{"formula": "S substituting for Al at the Σ5 (310)[001] symmetric tilt grain boundary in RuAl with the CsCl structure", "case": "on an Al site at a distance of 2.5 Å from the grain boundary plane, 1 solute atom per 0.84 nm² of boundary", "xc": "r2SCAN", "remark": "not checked against measurements", "segregation energy from a substitutional site in bulk RuAl (negative if bound) [eV]": -0.79}